Calculated properties

Ag (silver), silver-vacancy-assisted migration of silver-site niobium, path: the lowest for long-range travel
functional: r2SCAN
remark: a rival form or path lies close; the same calculation in PBEsol missed its lab check
ΔVm (> 0 if the migration barrier rises under compression): 1.9 Å³
dE_m/dε for in-plane biaxial strain, (111) plane (ε > 0 in tension, min. over orientations): -36 meV/%
biaxial strain sensitivity of the activation energy for migration, (111) plane, tension positive, signed maximum over orientations: 10 meV/%
(∂Em/∂ε)_min over orientations, uniaxial stress along [100], tension positive: -61 meV/%
maximum strain derivative of the migration barrier over orientations, uniaxial stress along [100] (tensile strain positive): 28 meV/%